| Crystal | Symmetry | Case | Theory | Distance from Se to its nearest atom (at the core, charge +1) [Å] | Löwdin charge of Se (at the core, charge +1) [e] | Distance of its best site from the core's centre (charge +1) [Å] | Excess Voronoi volume of its best site in the clean core (charge +1) [%] |
|---|---|---|---|---|---|---|---|
| GaN (gallium mononitride) | P63mc, hexagonal | Se on N's site at the threading mixed (a+c) dislocation, slip vector 1/3⟨11-23⟩, slip plane (1-100), line sense [0001], minimum-energy core found, single defect in a cell 10.4 Å long along the line | r²SCAN | 2.40 | -0.03 | 3.8 | 15.9 |